Simulation summary

MnZrF6·5H2O (C2) by r2SCAN+U+rVV10 → electron effective mass m* 20.00 m_0
CaEuBr4 (P2/m) by r2SCAN+rVV10 → electron effective mass m* 0.81 m_0
Sr4As2O (P2_1/m, No. 11) by r2SCAN+rVV10 → electron effective mass m* 0.21 m_0
C9H14O4S (P-1) by r2SCAN+rVV10 → electron effective mass m* 12.00 m_0
Cs2Cd2S3 (C2/m, No. 12) by r2SCAN+rVV10 → electron effective mass m* 0.31 m_0
LiNiGeO4 (Imma, No. 74) by r2SCAN+U → electron effective mass m* 2.20 m_0
P4O8 (C2/c) by r2SCAN+rVV10 → electron effective mass m* 1.80 m_0
Ba5Sb2OSe (P4/mmm, No. 123) by r2SCAN+rVV10 → electron effective mass m* 0.29 m_0
BiCuPtSe3 (P2_12_12_1, No. 19) by DFT (r2SCAN) → electron effective mass m* 0.37 m_0
PbSnTe2 (R3m, No. 160) by r2SCAN+rVV10 → electron effective mass m* 0.24 m_0
BaCe2MnS5 (I4/mcm, No. 140) by DFT (r2SCAN) → electron effective mass m* 1.10 m_0
Na2TiOS2 (P21/c) by DFT (r2SCAN) → electron effective mass m* 7.10 m_0
Na3MnNp2N6 (C2/m, No. 12) by DFT (r2SCAN) → electron effective mass m* 2.20 m_0
RaZrV2O8 (P-3m1) by DFT (r2SCAN) → electron effective mass m* 1.40 m_0
AuI (Cmme, No. 67) by r2SCAN+rVV10 → electron effective mass m* 0.45 m_0
NiSb2F8 (C2/c, No. 15) by r2SCAN+U → electron effective mass m* 21.00 m_0